Within r2SCAN-D4//ωB97X-D3(BJ), gaseous Nb(NH2)5 (name: pentaamidoniobium) (remark: not checked against measurements) is found to have a first vertical ionization energy of 7.87 eV, an adiabatic ionisation energy of 7.33 eV, an electron affinity (adiabatic) of 0.44 eV and a vertical photodetachment energy of the anion of 0.95 eV.

the electron-induced loss of a singly charged fluorine cation from gas-phase SnF4(OH2) leaving neutral SnF3(OH2) and 2 free electrons was studied in PBE0-D3(BJ)//ωB97X-D3(BJ) (remark: not checked against measurements), where its 0 K thermochemical threshold energy equals 21.97 eV.

Within harmonic transition-state theory on optB88-vdW//rev-vdW-DF2, the reaction Si(CH3)(OC(CH3)(CHC(CH3)(O)))* → acac* + SiCH3* on Co(0001) (acac: acetylacetonate) (remark: the same calculation in rev-vdW-DF2 missed its lab check on barriers) is found to have a log10 of the rate constant of the forward reaction in s⁻¹ at 200 °C of 6.3, a log10 of the rate constant of the forward reaction in s⁻¹ at 300 °C of 7.4, a log10 of the rate constant of the forward reaction in s⁻¹ at 400 °C of 8.2 and a log10 of the backward rate constant in site⁻¹ s⁻¹ at 300 °C and unit coverages of 8.8.

The reaction N-H* + Ru(EtCp)(NC4H4) → N-Ru(EtCp)* + pyrrole (Ru(EtCp)(NC4H4) = (ethylcyclopentadienyl)(pyrrolyl)ruthenium) at a full inhibitor layer of acetic acid (bound by AcOH + NH2* → C2H3O2* + NH3; 4.3 per nm²) on amorphous Si3N4 with surface densities of 4.3 NH2 and 4.3 NH per nm² (in-plane cell area 1.16 nm², pressure of the gas 10 Pa) was studied in transition-state theory on ωB97M-V//r2SCAN+rVV10 (remark: not checked against measurements; its edge-sharing tetrahedra may be unusually reactive; one patch of a glass that a learned potential made; the slab has a lower form; with estimated vibrations), where its Arrhenius activation energy of the reaction from the adsorbed state at 250 °C equals 2.36 eV, its log10 of the rate constant from the adsorbed state in s⁻¹ at 250 °C equals -10.5, its common logarithm of the rate coefficient for the reverse process (per second) at 250 °C equals 7.0, its Arrhenius activation energy for product desorption into the gas phase at 250 °C equals 1.19 eV, its log10 k in s⁻¹ for the product desorption step at 250 °C equals 7.2 and its log10 of the reactive sticking probability at 250 °C equals -20.3.

Within r2SCAN on HSE06 geometries, a carbon-for-nitrogen substitution (C(N)) in wurtzite AlN (#186) (charge +1, spin 1, about C1 symmetry, nucleus: Al with 3 N at 1.85 Å and 1 C at 2.15 Å, 2.15 Å from the atom with the most spin) (remark: the isotropic part lacks core polarization) is found to have a ²⁷Al isotropic hyperfine coupling constant of -8.59 MHz and an axial part b of the aluminum-27 hyperfine interaction (A∥ = A_iso + 2b) of 7.04 MHz.

the gas-phase dissociative electron attachment e⁻ + CuCl(CNMe) → Cu(CNMe) + Cl⁻ (CNMe: methyl isocyanide) was studied in r2SCAN-D4//ωB97X-D3(BJ) (remark: not checked against measurements), where its 0 K thermochemical threshold energy equals 1.73 eV.

IrO(acac) adsorbed on Ir(211) (acac: acetylacetonate) was studied in r2SCAN+rVV10//rev-vdW-DF2 (remark: the same calculation in rev-vdW-DF2 missed its lab check), where its E_f (vs. Ir(s), CH4(g), H2O(g), H2(g)) equals 4.35 eV.

Within transition-state theory on optB88-vdW//r2SCAN+rVV10, the reaction Hf(NMe2)4 → C8H23HfN4* + H* (by C-H scission; Hf(NMe2)4 = tetrakis(dimethylamido)hafnium) at a full inhibitor layer of (diethylamino)trimethylsilane (bound by SiMe3(NEt2) → SiC7H18N* + ½ H2; 2.0 per nm²) on bare W(110) (1.48 nm² cell, gas at 10 Pa) (remark: not checked against measurements; an unconfirmed saddle; its electronic state is in doubt; the inhibitors move aside, over an unknown barrier; with estimated vibrations) is found to have an Arrhenius activation energy of the reaction from the adsorbed state at 250 °C of 1.27 eV and a log10 of the rate constant from the adsorbed state in s⁻¹ at 250 °C of -3.7.

Within r2SCAN meta-GGA, the vacancy–phosphorus complex (V(Si)–P(C)) in 4H-SiC (C on h and Si on k, m = 1 μB at charge -2, m = 0 μB at charge -3, q = -3 in a metastable configuration) (remark: the same atoms are lower as another defect; such values missed their lab check) is found to have a ΔE_rel at q = -2, initial geometry q = -3 of 0.29 eV, a Huang–Rhys factor on the q = -2 potential energy surface, starting from the q = -3 structure of 5.8, an effective vibrational energy ħΩ of the charge -2 state along the -2/-3 configuration coordinate of 39 meV, a ΔE_rel at q = -3, initial geometry q = -2 of 0.31 eV, a Huang–Rhys factor on the q = -3 potential energy surface, starting from the q = -2 structure of 5.9 and an effective vibrational energy ħΩ of the charge -3 state along the -2/-3 configuration coordinate of 43 meV.

Within optB88-vdW//r2SCAN+rVV10, the reaction TaCl5 → TaCl4* + Cl* on bare Cu(111) (0.88 nm² cell) (remark: r2SCAN+rVV10 missed its lab check on barriers) is found to have an activation barrier from the adsorbed state of 0.23 eV and a ΔETS (vs. separated reactants) of -0.77 eV.

An O atom (bonded to 2 In and 1 Ga; 3.99 Å from the defect) at interstitial H (charge -1; as H on metal; nearest metals Zn at 1.6 Å, In at 2.0 Å, In at 3.3 Å, Ga at 3.4 Å and In at 3.6 Å) in In-Ga-Zn oxide (amorphous, 2:2:1 metal atomic ratio) was studied in LAK on r2SCAN geometries (remark: such values missed their lab check; a learned potential made the glass; usually not the lowest form at this charge; includes a lasting rearrangement of the glass; the sign means little, as η is near 1), where its C_Q (e²qQ/h) of ¹⁷O equals -3.56 MHz.

Within LAK on r2SCAN geometries, monoclinic β-Ga2O3 (C2/m) with 2.5% of the Ga atoms replaced by Ti (9.5×10²⁰ cm⁻³) (ordered array of neutral impurities, 6 nearest-neighbor O, pure host's r2SCAN lattice, spin-orbit coupling neglected) (remark: not checked against measurements; dopant states pin the Fermi level, so the carrier count is an estimate) is found to have a mean energy of the lowest minority-spin Ti d level in the conduction band (above the valence band edge) of 5.30 eV, a bottom of the lowest minority-spin Ti d level in the conduction band (above the valence band edge) of 5.17 eV, a top of the lowest minority-spin Ti d level in the conduction band (above the valence band edge) of 5.40 eV, a filling of the lowest minority-spin Ti d level in the conduction band of 0.0 % and a share on Ti of the lowest minority-spin Ti d level in the conduction band of 77 %.

Within r2SCAN with HSE06 band edges, an indium-for-aluminum substitution (In(Al)) in CuAu-I Ga0.5Al0.5As (alloy with ordered site occupancies) is found to have an only stable charge state q of 0.00 e.

Ti-doped tetragonal Hf0.5Zr0.5O2 (P42/nmc) with 6.25% of the cation sites substituted (coherent with the (111) plane of the polar phase at +1% biaxial strain, in its own most stable orientation, one SQS supercell (Hf15Zr15Ti2O64)) was studied in r2SCAN+rVV10, where its average QTAIM atomic charge of Ti equals 2.35 e, its average QTAIM atomic charge of Hf equals 2.73 e, its average QTAIM atomic charge of Zr equals 2.70 e and its average QTAIM atomic charge of O equals -1.35 e.

HfCl4 adsorbed on surface-hydroxylated (-111)-oriented monoclinic HfO2 carrying 2.3 terminally bound and 2.3 bridged OH per nm² (supercell area of 1.31 nm²) was studied in HSE06-D3(BJ)//r2SCAN+rVV10 (remark: not checked against measurements), where its molecular E_ads, negative for exothermic adsorption equals -3.24 eV.

Within ωB97M-V/C-PCM//B3LYP-D4, P-O cleavage in PO(OH)2-OSi(OH)3 (cluster model of PSG, etchant: H3PO4, solvent: water) (explicit solvation by 3 extra waters, 1 molar etchant, direct channel, not via an adduct) (remark: this method missed its lab check) is found to have a G_rel of the reactant complex (RC) at 25 °C, with the infinitely separated reactants set to zero of -3.7 kJ mol⁻¹, a Gibbs energy of the transition state relative to the separated reactants (P-O forms, P-O breaks and H transfer, 25 °C) of 162.5 kJ/mol and a G_rel of the product complex (25 °C, reference: infinitely separated reactants) of 10.7 kJ mol⁻¹.

Within transition-state theory on r2SCAN+rVV10, the reaction Si-C + HCl → Si-Cl + H-C of one molecule with one Si-C bond in CH2-bridged OSG (SiCOH) with CH2 at 25% of the bridging sites (modeled as Si32C16O48H32) (scission of a representative 1.85 Å bond, with 2 O and 2 C around the attacked silicon and 2 H and 2 Si around the leaving carbon, whose other bonds lie 110°, 110° and 111° from it) (remark: not checked against measurements; the glass is a bond-switching model; no tunnelling or back reaction) is found to have a log10 of the pre-exponential factor in s⁻¹ at 900 °C, including the zero-point contribution of 11.4.

out-diffusion of nitrogen at the (111) face of rhodium (least strongly bound atom of the N adlayer (5.3 nm⁻², 3 per cell), from its lowest-energy site within 2.15 Å below the surface to its lowest-energy adsorption site, other adatoms remaining on the surface) was studied in RPBE + harmonic transition-state theory on rescaled rev-vdW-DF2 geometries and vibrations (remark: not checked against measurements), where its log₁₀(k/s⁻¹) at 200 °C equals 7.9, its log₁₀(k/s⁻¹) at 300 °C equals 8.8 and its log₁₀(k/s⁻¹) at 400 °C equals 9.5.

Within RPBE//rev-vdW-DF2, the reaction Ru(dmpd)* → Ru(CH3C(CH)CHC(CH2)CH3)* + H* on Ru(10-15) (dmpd: 2,4-dimethylpentadienyl) (remark: this method puts whole depositions too far uphill) is found to have a reaction energy E_rxn, non-interacting separate adsorbates of -0.39 eV.

gaseous NbCl2⁺ (triplet, cation of: niobium dichloride) was studied in ωB97M-V//ωB97X-D3(BJ) (remark: the singlet is spin-contaminated, so the true gap is probably about twice this), where its electronic energy of the singlet state with respect to the triplet state equals 0.34 eV.

Within DFT (PBEsol), wurtzite AlN with B on 16.7% of the cation sites, with the dopants filling whole columns along c (stress-free, Al40B8N48 cell) is found to have a static relative permittivity εr normal to c at constant strain of 8.81 and a static dielectric constant along c at fixed strain of 10.30.

the reaction CH3CH* → CH3C* + H* on Si-terminated ZrSi2(021) (axes c < a < b) was studied in RPBE//rev-vdW-DF2 (remark: not checked against measurements), where its reaction energy E_rxn, non-interacting separate adsorbates equals -0.20 eV.

A substitutional technetium impurity (Tc(Si)) in diamond cubic Si (#227) (charge 0, spin 1/2, about D2d symmetry, nucleus: Tc with 4 Si at 2.37 Å, part of the defect and with the most spin) was studied in HSE06 hybrid DFT (remark: transition-metal guests' couplings missed their lab check; the orbital term is left out, and may be large), where its ⁹⁹Tc principal hyperfine coupling constant of smallest magnitude equals 23.9 MHz, its ⁹⁹Tc principal hyperfine coupling constant of intermediate magnitude equals -251 MHz, its ⁹⁹Tc principal hyperfine coupling constant of largest magnitude equals -251 MHz and its core-electron part of the hyperfine constant A_iso(⁹⁹Tc) equals -70.2 MHz.

an N vacancy near the interface of Si3N4 on the polar faces of GaN (4.0 Å into amorphous Si3N4 from interface 2 (N face, (000-1), of GaN), site bonded to 3 Si) was studied in HISS (remark: one site in one model; the defect moves or rebonds away from this site; the same calculation in HSE06 missed its lab check), where its thermodynamic charge transition level ε(+1/-1) referenced to the GaN valence band maximum equals 3.47 eV.

The reaction O-H* + Si2H6 → O-SiH3* + SiH4 (first ligand exchange) on amorphous SiO2 with 4.1 OH per nm² (1.45 nm² cell) was studied in transition-state theory on HSE06-D3(BJ)//r2SCAN+rVV10 (remark: r2SCAN+rVV10 missed its lab check on barriers; one patch of a glass that a learned potential made), where its log10 k_ads→TS (k in s⁻¹) at 300 °C equals -4.6 and its log10 k_ads→TS (k in s⁻¹) at 400 °C equals -2.3.

the gas-phase ion-pair formation e⁻ + SnMe(OH)2 → Sn(OH)2⁻ + CH3⁺ + e⁻ was studied in ωB97M-V//ωB97X-D3(BJ) (remark: not checked against measurements), where its 0 K thermochemical threshold energy equals 10.01 eV.

A silicon-for-tin substitution (Si(Sn)) in rutile SnO2 (defect charge q = 0, n_def = 1 × 10^20 cm^-3, orientation-averaged) was studied in HSE06 (partly with r2SCAN force constants) + T-matrix and Boltzmann transport (remark: the same calculation in r2SCAN missed its lab check), where its phononic thermal conductivity kph at 200 K equals 60.2 W m-1 K-1, its phononic thermal conductivity kph at 400 K equals 28.9 W m-1 K-1 and its phononic thermal conductivity kph at 600 K equals 19.1 W m-1 K-1.

Si-N bond breaking by H2O, with assistance from H3PO4, in the water-solvated Si(NH2)3-NHCH3 cluster model of SiCN (microsolvated by 3 extra waters, 1 mol/L etchant, associative route) was studied in LC-ωPBE-D3(BJ)/SMD//B3LYP-D4 (remark: this method missed its lab check), where its G_rel of the product complex (25 °C, reference: infinitely separated reactants) equals -149.4 kJ mol⁻¹.

Within r2SCAN meta-GGA, an O atom (bonded to 1 Ga and 3 Zn; to 1 Ga and 2 Zn without the defect; 3.31 Å from the defect) at an O vacancy (charge 0; the missing O was bonded to 1 Ga and 3 Zn; nearest metals Zn at 1.5 Å, Zn at 1.6 Å, Zn at 1.9 Å, Ga at 2.6 Å and Zn at 3.1 Å) in In-Ga-Zn oxide (amorphous, 1:3:6 metal atomic ratio) (remark: such values missed their lab check; a learned potential made the glass; includes a lasting rearrangement of the glass) is found to have a C_Q (e²qQ/h) of ¹⁷O of 4.37 MHz and an electric-field-gradient (EFG) asymmetry η of 0.50.

the gas-phase dissociative electron attachment e⁻ + VBr4 → VBr3 + Br⁻ was studied in CCSD(T)//ωB97X-D3(BJ) (remark: not checked against measurements; some of this molecule's thresholds have a large triples correction), where its 0 K thermochemical threshold energy equals -0.61 eV.

Within LAK on r2SCAN geometries, a Zn atom (bonded to 4 O at 1.98 to 2.05 Å) in a-InZnO (In:Zn = 2:1) (pristine structure from quench run 2) (remark: such values missed their lab check; a learned potential made the glass) is found to have a ⁶⁷Zn quadrupole coupling C_Q (eQV_zz/h) of -15.3 MHz.

the gas-phase reaction Bi(NMe2)3 → BiH(NMe2)2 + MeN=CH2 was studied in transition-state theory on ωB97M-V//PBE0-D3(BJ) (remark: not checked against measurements), where its log10 of the high-pressure-limit rate constant in s⁻¹ at 200 °C equals -10.7, its log10 of the high-pressure-limit rate constant in s⁻¹ at 300 °C equals -6.4 and its log10 of the high-pressure-limit rate constant in s⁻¹ at 400 °C equals -3.4.